Calculated properties

[r²SCAN] Li5SbS3I2 (space group Pnnm): mean net atomic charge of Li from Bader analysis = 0.89 e, mean net atomic charge of Sb from Bader analysis = 1.19 e, mean net atomic charge of S from Bader analysis = -1.31 e, mean net atomic charge of I from Bader analysis = -0.87 e
[r²SCAN] calcium titanium sulfide CaTi2S4 (space group C2/m): mean net atomic charge of Ca from Bader analysis = 1.51 e, mean net atomic charge of Ti from Bader analysis = 1.72 e, mean net atomic charge of S from Bader analysis = -1.24 e
[r²SCAN] intermetallic Sr3Mg7Zn4 (space group C2/m): mean net atomic charge of Sr from Bader analysis = 1.27 e, mean net atomic charge of Mg from Bader analysis = 0.91 e, mean net atomic charge of Zn from Bader analysis = -2.55 e
[r²SCAN] intermetallic ScPd8Sn2 (space group Immm): mean net atomic charge of Sc from Bader analysis = 1.67 e, mean net atomic charge of Pd from Bader analysis = -0.41 e, mean net atomic charge of Sn from Bader analysis = 0.80 e
[r²SCAN] Rb2LiRh3F12 (space group R-3m): mean net atomic charge of Rb from Bader analysis = 0.94 e, mean net atomic charge of Li from Bader analysis = 0.92 e, mean net atomic charge of Rh from Bader analysis = 1.68 e, mean net atomic charge of F from Bader analysis = -0.65 e
[r²SCAN] intermetallic Ca2Mg (space group I4/mmm): mean net atomic charge of Ca from Bader analysis = 1.07 e, mean net atomic charge of Mg from Bader analysis = -2.15 e
[r²SCAN] intermetallic Y3HgCd3Ga2 (space group P-62m): mean net atomic charge of Y from Bader analysis = 1.61 e, mean net atomic charge of Hg from Bader analysis = -1.13 e, mean net atomic charge of Cd from Bader analysis = -0.35 e, mean net atomic charge of Ga from Bader analysis = -1.33 e
[r²SCAN] Rh2GaAl (space group Pmma): mean net atomic charge of Rh from Bader analysis = -1.37 e, mean net atomic charge of Ga from Bader analysis = 0.65 e, mean net atomic charge of Al from Bader analysis = 2.09 e
[r²SCAN] intermetallic Ca2Ag3In2 (space group C2/m): mean net atomic charge of Ca from Bader analysis = 1.39 e, mean net atomic charge of Ag from Bader analysis = -0.64 e, mean net atomic charge of In from Bader analysis = -0.43 e
[r²SCAN] Ru2Sb3Te (space group Pm): mean net atomic charge of Ru from Bader analysis = -0.32 e, mean net atomic charge of Sb from Bader analysis = 0.22 e, mean net atomic charge of Te from Bader analysis = -0.04 e
[r²SCAN] strontium platinum silicide SrPt4Si12 (space group Im-3): mean net atomic charge of Sr from Bader analysis = 1.41 e, mean net atomic charge of Pt from Bader analysis = -1.71 e, mean net atomic charge of Si from Bader analysis = 0.45 e
[r2SCAN+rVV10] silver lead palladium bromide Ag2PbPdBr8 (space group P2/m): mean net atomic charge of Ag from Bader analysis = 0.61 e, mean net atomic charge of Pb from Bader analysis = 1.20 e, mean net atomic charge of Pd from Bader analysis = 0.67 e, mean net atomic charge of Br from Bader analysis = -0.39 e
[r²SCAN] barium indium zirconium fluoride BaIn2ZrF8 (space group P2/m): mean net atomic charge of Ba from Bader analysis = 1.74 e, mean net atomic charge of In from Bader analysis = 0.94 e, mean net atomic charge of Zr from Bader analysis = 2.88 e, mean net atomic charge of F from Bader analysis = -0.81 e
[r²SCAN] strontium scandium rhodium antimonide Sr2ScRh4Sb3 (space group P-4m2): mean net atomic charge of Sr from Bader analysis = 1.38 e, mean net atomic charge of Sc from Bader analysis = 1.49 e, mean net atomic charge of Rh from Bader analysis = -0.94 e, mean net atomic charge of Sb from Bader analysis = -0.17 e
[r²SCAN] intermetallic NdCuAl (space group P-62m): mean net atomic charge of Nd from Bader analysis = 1.32 e, mean net atomic charge of Cu from Bader analysis = -1.46 e, mean net atomic charge of Al from Bader analysis = 0.14 e
[r²SCAN] La4Rh3 (space group I-43d): mean net atomic charge of La from Bader analysis = 1.24 e, mean net atomic charge of Rh from Bader analysis = -1.65 e